First-principles data

amorphous InGaZnO4 (cooled at 3 K/ps), In atom (bonded to 4 O at 2.06 to 2.13 Å), defect-free, quenched sample 1
functional: LAK on r²SCAN geometries
remark: such values missed their lab check, which had only other elements; a learned potential made the glass; the sign means little, as η is near 1
¹¹⁵In C_Q: -188 MHz